{"formula": "TaO₂ (tantalum dioxide)", "sg": "P2₁/c", "xc": "r2SCAN", "magnetization M [μ_B/atom]": 0.0}
{"formula": "TlVO₃ (thallium metavanadate)", "sg": "Pbcm", "xc": "HSE06", "calculated E_gap [eV]": 4.0}
{"formula": "cubic cesium calcium chloride", "xc": "r2SCAN+rVV10", "remark": "without LO-TO splitting", "highest-frequency Γ mode without LO–TO splitting [cm⁻¹]": 283}
{"formula": "Y2(CO3)2(SO4)", "sg": "C2", "case": "wavelength: 1064", "xc": "at 1064 nm, r2SCAN carried to HSE06's gap by Miller's rule", "largest effective nonlinear optical coefficient d_eff under phase matching at 1064 nm [pm/V]": 2.94, "d_eff²/n³ for phase-matched SHG at 1064 nm [pm²/V²]": 2.13, "powder SHG coefficient at 1064 nm [pm/V]": 2.15, "maximum SHG coefficient d for parallel pump and harmonic polarizations at 1064 nm [pm/V]": 3.27}
{"formula": "K₂AuOH", "sg": "P2₁/m", "xc": "r2SCAN", "formation energy per atom [eV/atom]": -1.0}
{"formula": "NaHfRuH₆", "sg": "F4̄3m", "xc": "r2SCAN", "formation energy per atom [eV/atom]": -0.3}
{"formula": "Na3AlF6", "sg": "C2/m", "xc": "r2SCAN+rVV10", "magnetization M [μ_B/atom]": 0.0}
{"formula": "SrAl₆Si₄", "sg": "R3̄c", "xc": "r2SCAN", "ρ [g/cm3]": 2.97, "energy above the convex hull of competing phases [meV/atom]": 281, "cohesive energy Ec [eV/atom]": 3.70, "total density of states (TDOS) at EF [per eV per atom]": 0.45}
{"formula": "CsCl-type TmTl", "xc": "r2SCAN", "formation energy per atom [eV/atom]": -0.4}
{"formula": "MgTaC2", "sg": "R-3m", "xc": "r2SCAN", "formation energy per atom [eV/atom]": 0.0}
{"formula": "Ca2OsH6", "sg": "Fm-3m", "xc": "r2SCAN", "volume [Å3/atom]": 10}
{"formula": "Lu₇Pd₃", "sg": "P6₃mc", "case": "without spin polarization", "xc": "r2SCAN", "formation energy per atom [eV/atom]": -0.6}